DFT results

According to phonons alone in PBEsol, with the spins held in order, at 300 K, iron cobalt germanide (Fe$_3$Co$_4$Ge$_2$) (P$\bar{3}$m1, No. 164) has a phonon-limited electron mean free path at 300 K of 15.2 nm and a phonon-limited electrical resistivity at 300 K of 9.00 uOhm cm.
At the r2SCAN meta-GGA level, a (001)-oriented surface of tungsten germanide (WGe$_2$) (I4/mmm, No. 139) shows a surface energy per unit area of 1.67 J m⁻².
According to r2SCAN meta-GGA, Li$_2$SnTeO$_6$ (Pnn2, No. 34) has a K$_0$ of 111 GPa.
At the phonons alone in r²SCAN, at 300 K level, beta1-Mg$_3$In shows an electron mean free path λ at 300 K (r2SCAN, with any SOC correction) of 12.6 nm and a r2SCAN electron-phonon resistivity at 300 K, SOC-corrected where applicable of 10.50 uOhm cm.
According to r²SCAN+rVV10, LiRhPb4 (I4/mcm) has a width of the photon-energy range with indefinite permittivity of 0.00 eV, a chroma C* of 2, a CIELAB lightness of 82, a red–green coordinate a* of 2, a CIELAB b* of 0.0 and a smallest principal value of ħω_p of 3.39 eV.
At the r²SCAN+rVV10 level, intermetallic MgPb$_2$Bi$_2$ (Cmc2$_1$, No. 36) shows a modulus of rigidity (G) of 15 GPa and a Young's modulus E of 38 GPa.
At the r²SCAN+rVV10 level, Sc3Te2S2 (C2/m) shows a modulus of rigidity (G) of 38 GPa and a Young's modulus E of 96 GPa.
According to r2SCAN meta-GGA, Sc$_6$Se$_5$S (C2/m, No. 12) (remark: only rough, in a semimetal) has a principal plasma energy ratio ħω_p,mid/ħω_p,max of 0.70.
According to r2SCAN meta-GGA, a (100)-oriented surface of orthorhombic In$_2$Mo$_3$O$_{12}$ has a surface energy per unit area of 0.41 J m⁻².
According to r2SCAN meta-GGA, Sc5As2 (C2/c) has a formation enthalpy of -0.91 eV/atom.
According to DD-RSH-CAM with spin-orbit coupling, barium lanthanum niobium oxide (Ba$_2$LaNbO$_6$) (C2/m, No. 12) has a calculated electronic band gap of 5.73 eV.
At the r²SCAN+rVV10 level, Y4Ga2O9 (P21/c) shows a modulus of rigidity (G) of 63 GPa and a Young's modulus E of 163 GPa.